Computed values

Re at the Σ13 (510)[001] symmetric tilt grain boundary in bcc Mo, substituting for Mo 2.2 Å from the boundary plane, one solute atom per 0.76 nm²
functional: r2SCAN
remark: this method missed its lab check
segregation energy relative to a substitutional site in bulk Mo (negative = favorable segregation): -0.08 eV